{"formula": "bare, unpassivated (001) surface of the C54 polymorph of TiSi2", "case": "reacted O2 (split into 2 × O (on Si and Ti)), θ = 0.64 nm⁻²", "xc": "r²SCAN on r²SCAN+rVV10 geometries", "remark": "the thin slab distorts; the surface is metastable, as it has a lower form; other products may be lower", "adsorbate-modified work function [eV]": 4.16}
{"formula": "an extra Zn atom in organosilicate glass (SiCOH) with CH2 as a quarter of its bridges", "case": "charge +1, mean over cells' lowest sites", "xc": "r²SCAN", "remark": "this method missed its lab check; the glass is a bond-switching model", "nearest-neighbor distance of Zn [angstrom]": 2.11}
{"formula": "clean W(110) surface", "case": "surface W atom (bonded to 10 W, and to N and C of the adsorbate; 0.1 Å above the adsorbate-free surface's top heavy atom; one of 2 alike) beside intact adsorbed 1,3-dimethylimidazol-2-ylidene, θ = 0.88 nm⁻²", "xc": "RPBE ΔSCF on r²SCAN+rVV10 geometries", "remark": "its lab check passed, but had no case like this", "EB(W 4f7/2) (EF = 0, calibrated to one experimental line) [eV]": 31.48, "ΔEB(W 4f7/2) relative to the substrate line [eV]": 0.09}
{"formula": "amorphous Al2O3 surface model with OH at 7.2 nm⁻² and a bound Mo(C6H6) species produced from Mo(C6H6)2 with loss of C6H6", "case": "reaction Mo(C6H6)* + H2 → MoH(C6H6)* + H* (with that H on an atom that held the fragment), A = 1.11 nm² per cell", "xc": "r²SCAN+rVV10", "remark": "not checked against measurements; one patch of a glass that a learned potential made; the precursor's own reaction is doubtful; the slab has a lower form", "energy of the adsorbed products relative to the separated reactants, with surface annealing [eV]": 0.77}